First-principles data

We ran optB88-vdW//rev-vdW-DF2 on the reaction Rh(C2H4)2(Cp)* → Rh(C2H4)2* + (Cp)* on Rh(111) precovered with 5.1 H per nm² (cell cross-section 1.57 nm^2) (remark: the same calculation in rev-vdW-DF2 missed its lab check on clean surfaces' barriers; the path may rise further; only an estimate, as no saddle converged) and found that its activation energy (Ea) relative to the adsorbed reactant state is 0.68 eV.

When the decomposition of adsorbed Ru(acac)3 to adsorbed Ru(acac)2 and adsorbed acetylacetonate on the ruthenium (10-15) surface precovered with 5.9 oxygen atoms per square nanometer (1.69 nm² cell, acac: acetylacetonate) is calculated with r²SCAN+rVV10//rev-vdW-DF2 (remark: the same calculation in rev-vdW-DF2 missed its lab check on clean surfaces' barriers; the layer rearranges into a higher form than its reference, and a lower one may exist; the search may have missed a lower arrangement of the layer), the activation energy (Ea) relative to the adsorbed reactant state is 0.74 eV and the energy of the activated complex relative to the reactant in the gas phase is -3.19 eV.

When AlI3* → AlI2* + I* on Al/Ni-terminated NiAl(110) with 3.2 preadsorbed CH2CHCH2 per nm² (cell cross-section 0.94 nm^2) is calculated with rev-vdW-DF2 (remark: this method missed its lab check on clean surfaces' barriers; the layer rearranges into a higher form than its reference, and a lower one may exist; the surface itself rearranges), the activation energy (Ea) relative to the adsorbed reactant state is 0.38 eV.

When the reaction Al(CH3)3* → Al(CH3)2* + CH3* on Al-terminated RuAl(100) precovered with 1.9 dmbd per nm² (1.61 nm² cell, dmbd: 2,3-dimethylbutadiene) is calculated with r²SCAN+rVV10//rev-vdW-DF2 (remark: the same calculation in rev-vdW-DF2 missed its lab check on clean surfaces' barriers), the activation energy (Ea) relative to the adsorbed reactant state is 1.30 eV and the energy of the activated complex relative to the reactant in the gas phase is -0.01 eV.

When the dissociation of adsorbed CH3C(O)2CHC(CH3)O into adsorbed acetylacetonate and adsorbed O on Ir(100) (acac: acetylacetonate) is calculated with RPBE//rev-vdW-DF2, the activation energy (Ea) relative to the adsorbed reactant state is 0.10 eV.